formula	case	functional	remark	reacting Si-C distance at the transition state [Å]	reacting Ru-O distance at the transition state [Å]	reacting Si-O distance at the transition state [Å]	shortest of the 5 reacting Ru–C distances at the transition state [Å]	longest of 5 reacting Ru–C distances in the TS geometry [Å]
amorphous SiO2 surface with an OH density of 4.1 nm⁻²	reaction O-[C5H10F3Si]* + Ru(EtCp)2 → O-Ru(EtCp)* + [C5H10F3Si]EtCp (Ru(EtCp)2 = bis(ethylcyclopentadienyl)ruthenium) at a full inhibitor layer of (dimethylamino)dimethyl(3,3,3-trifluoropropyl)silane (bound by SiMe2(C2H4CF3)(NMe2) + H* → SiC5H10F3* + C2H7N; 2.1 per nm²), in-plane cell area 1.45 nm²	r2SCAN+rVV10	one patch of a glass that a learned potential made; the slab has a lower form	2.05	3.17	2.55	2.16	2.30